ScPd2Cd (Fm-3m)
functional: r2SCAN+SOC
density of electronic states g(E) within roughly 0.2 eV on either side of the Fermi level: 0.542 states/eV per atom

BAl4P4As (I-4)
functional: DFT-PBEsol
harmonic mean of the directional hole effective masses: 0.318 m_e
Voigt–Reuss–Hill shear modulus: 54.11 GPa
VRH-averaged elastic modulus E: 136.4 GPa
elastic tensor component C11: 154.2 GPa
elastic tensor component C12: 58.32 GPa

Pt4NiCuGa2 (P4/mmm)
functional: PET-OMat-S (machine-learned potential)
remark: doubtful: the cell is unstable against strain in DFT
elastic tensor component C11: 288.3 GPa
elastic tensor component C12: 94.28 GPa
elastic tensor component C13: 165.9 GPa
elastic tensor component C33: 278.7 GPa
elastic tensor component C44: 73.84 GPa

K2ZrF6 (P-62m)
functional: DFT (r2SCAN)
remark: doubtful
conduction-band effective mass: 2.67 m_e